Computed values

compound & symmetry & method & onset of strong absorption (10 per μm) [eV] & reflectance at 589 nm [%] & refractive index at 589 nm & extinction coefficient at 589 nm & refractive index at 193 nm & extinction coefficient at 193 nm \\
\hline
MgAg2SnSe4 & C2 & HSE06 & 2.351 & 23.97 & 2.888 & 0.277 & 2.484 & 1.380 \\
AgCu$_{3}$Se$_{8}$Zn$_{2}$Zr$_{2}$ & No. 5 & MN15 & 4.188 & 21.70 & 2.744 & 0.000 & 2.213 & 1.788 \\